Calculations on PdPtNi6 (Pmm2) with DFT-LDA yield a density of states within about 0.2 eV of the Fermi energy of 1.874 states/eV per atom, a spin polarization ratio near the Fermi energy of -75.57 % and a largest atomic spin magnetic moment of 0.674 Bohr magnetons.
Calculations on t-PtBi2 (-1% (0001) biaxial strain) with DFT (PBE) yield a density of states within about 0.2 eV of the Fermi energy of 0.377 states/eV per atom and an average in-plane stress (tensile positive) of -1.029 GPa.